Simulation summary

| formula | space group | method | result |
|---|---|---|---|
| orthorhombic HfCrSi | Pnma | r2SCAN | magnitude of e²qQ/h at the Cr site 4.84 MHz; highest pure quadrupole resonance frequency of chromium 2.59 MHz; principal EFG component V_zz at the Si site 0.39 ×10²¹ V/m²; asymmetry parameter of the electric field gradient at Si 0.58 |
| hexagonal NaBrF₂ | P6₃/mmc | r2SCAN | magnitude of e²qQ/h at the Br site 1183 MHz; highest pure quadrupole resonance frequency of bromine 592 MHz; principal EFG component V_zz at the F site 17.9 ×10²¹ V/m²; asymmetry parameter of the electric field gradient at F 0.00 |